{"compound": "the gas-phase silylation PtCl2(CO)2 + SiHCl3 → Pt(SiCl3)Cl(CO)2 + HCl", "method": "CCSD(T)//ωB97X-D3(BJ)", "remark": "not checked against measurements; a lower saddle may exist; its basis overbinds saddles with such heavy atoms, so the barrier is probably too low", "transition-state enthalpy at 298 K (relative to the separated reactants, singlet path, step 2 of 2) [kJ/mol]": 95.9}
{"compound": "gas-phase reaction Ru(EtCp)(dmpd) + Si(NH2)4 → Ru(EtCp)(NH2) + Si(NH2)3(CH(C(CH2)(CH3))2)", "system": "second reactant: a molecular model of an amino group; surface modeled: silicon nitride; dmpd: 2,4-dimethylpentadienyl", "method": "ωB97M-V//ωB97X-D3(BJ)", "remark": "not checked against measurements; another of the model's groups binds in the highest saddle, which may lie too low", "transition-state enthalpy at 298 K (relative to the separated reactants, singlet path, step 2 of 2) [kJ/mol]": 204.5}
{"compound": "gas-phase ligand exchange CoCp2 + Al(CH3)3 → Co(CH3)Cp + Al(CH3)2Cp", "method": "PBE0-D3(BJ)//ωB97X-D3(BJ)", "remark": "not checked against measurements; spin-contaminated", "transition-state enthalpy at 298 K (relative to the separated reactants, doublet path, step 1 of 2) [kJ/mol]": 59.6}
{"compound": "vapor-phase oxidative addition (OA) step RhH(PF3)3 + SiH4 → RhH2(SiH3)(PF3)3", "method": "PW6B95-D3(BJ)//ωB97X-D3(BJ)", "remark": "the same calculation in ωB97M-V missed its lab check on activation energies; a far lower saddle may exist", "transition-state enthalpy at 298 K (relative to the separated reactants, singlet path, step 2 of 2) [kJ/mol]": -34.8}
{"compound": "gas-phase oxidative addition Ru(acac)2(CO) + HI → RuH(acac)2I(CO)", "system": "acac: acetylacetonate", "method": "r²SCAN-D4//ωB97X-D3(BJ)", "remark": "the same calculation in ωB97M-V missed its lab check on activation energies", "transition-state enthalpy at 298 K (relative to the separated reactants, singlet path, step 2 of 2) [kJ/mol]": -11.7}
{"compound": "vapor-phase conversion of MoI4 and BCl3 into MoClI3 and BCl2I by exchange of ligands", "method": "PW6B95-D3(BJ)//ωB97X-D3(BJ)", "remark": "not checked against measurements", "transition-state enthalpy at 298 K (relative to the separated reactants, triplet path, step 2 of 2) [kJ/mol]": 34.1}
{"compound": "gas-phase reaction Si(OCH3)3(CH2CH2CH3) + cyclo[NHSiH2NHSiH2] → Si(OCH3)2(CH2CH2CH3)(NHSiH2NHSiH2OCH3)", "system": "second reactant: a molecular model of a silazane ring of two Si; surface modeled: silicon nitride", "method": "PW6B95-D3(BJ)//ωB97X-D3(BJ)", "remark": "not checked against measurements; a structure keeps a stray imaginary mode; a lower saddle may exist", "transition-state enthalpy at 298 K (relative to the separated reactants, singlet path, step 2 of 2) [kJ/mol]": 6.3}
{"compound": "the gas-phase ligand exchange WH2(O)F2 + BH3 → WH3(O)F + BH2F", "method": "PW6B95-D3(BJ)//ωB97X-D3(BJ)", "remark": "not checked against measurements", "transition-state enthalpy at 298 K (relative to the separated reactants, singlet path, step 2 of 2) [kJ/mol]": -99.8}
{"compound": "gas-phase silylation Rh(hfac)(CO)2 + SiHCl3 → Rh(SiCl3)(CO)2 + Hhfac", "system": "Hhfac: hexafluoroacetylacetone (enol), hfac: hexafluoroacetylacetonate", "method": "ωB97M-V//ωB97X-D3(BJ)", "remark": "not checked against measurements", "transition-state enthalpy at 298 K (relative to the separated reactants, singlet path, step 1 of 2) [kJ/mol]": 56.1}
{"compound": "gas-phase silyl group transfer between IrCl(CO)3 and SiHCl3 producing Ir(SiCl3)(CO)3 and HCl", "method": "PBE0-D3(BJ)//ωB97X-D3(BJ)", "remark": "not checked against measurements", "transition-state enthalpy at 298 K (relative to the separated reactants, singlet path, step 2 of 2) [kJ/mol]": 31.5}
{"compound": "gas-phase ligand exchange Ir(Me-amd)(CO)2 + Al(CH3)3 → Ir(CH3)(CO)2 + Al(Me-amd)(CH3)2", "system": "Me-amd: N,N'-dimethylacetamidinate", "method": "r²SCAN-D4//ωB97X-D3(BJ)", "remark": "not checked against measurements; one step's saddle wasn't found in DFT", "transition-state enthalpy at 298 K (relative to the separated reactants, singlet path, step 1 of 2) [kJ/mol]": -33.3}
{"compound": "vapor-phase conversion of SnCl2 and BBr3 into SnBrCl and BBr2Cl by exchange of ligands", "method": "CCSD(T)//ωB97X-D3(BJ)", "remark": "not checked against measurements; its basis overbinds saddles with such heavy atoms, so the barrier is probably too low", "transition-state enthalpy at 298 K (relative to the separated reactants, singlet path, step 1 of 2) [kJ/mol]": -15.5}